| Formula | Symmetry | System | Functional | Remark | Result |
|---|---|---|---|---|---|
| ferroelectric orthorhombic hafnia | - | Ti–Si complex (TiHf–SiHf), charge +1, spin 1/2, about C1 symmetry, nucleus: Ti with 6 O at 1.84 to 2.24 Å, part of the defect, 5.13 Å from the atom with the most spin | DD-PBE0 on HSE06 geometries | not checked against measurements; a lower, rearranged state exists; the electron may be partly the host's own | C_Q(⁴⁷Ti) 24.5 MHz |
| anatase (titania) | - | substitutional Co on the Ti site (CoTi), charge -1, spin 2, about Cs symmetry, nucleus: Ti with 6 O at 1.92 to 1.99 Å, 3.7 Å from the atom with the most spin | PBEsol on HSE06 geometries | not checked against measurements | C_Q(⁴⁷Ti) -2.61 MHz |
| tetragonal STO | - | substitutional vanadium on the Ti site, charge 0, spin 1/2, about C1 symmetry, nucleus: Ti with 6 O at 1.87 to 2.05 Å, 3.87 Å from the atom with the most spin, mean of 2 alike | DFT-HSE06 | not checked against measurements; some of the distortion may be the host's own | C_Q(⁴⁷Ti) 3.80 MHz; electric field gradient asymmetry parameter 0.57 |
| 4H-SiC | P63mc | Cl on C's site next to Ti on Si's site, 4H polytype, charge +1, spin 1, on the quasi-cubic site of C and the quasi-cubic site of Si, about Cs symmetry, nucleus: Ti with 4 C at 1.96 to 2.38 Å, 1 Cl at 2.41 Å and 1 Si at 2.63 Å, part of the defect and with the most spin | PBEsol on HSE06 geometries | not checked against measurements; the ground state is unsure | C_Q(⁴⁷Ti) 55.5 MHz |